{"formula": "Y3Ru2In", "sg": "P4/mmm", "case": "-2% biaxial strain in the (110) plane", "xc": "PBEsol+DMFT", "largest persistent d-electron local moment in the paramagnet [μ_B]": 0.061, "largest instantaneous d-shell magnetic moment [μ_B]": 1.454, "quasiparticle mass enhancement 1/Z": 1.072}
{"formula": "BiInRb2I6", "sg": "R3", "case": "at 3 GPa", "xc": "PET-OMAD-S (machine-learned potential)", "remark": "without LO-TO splitting", "highest phonon wavenumber at q = 0 (without LO–TO splitting) [cm^-1]": 130}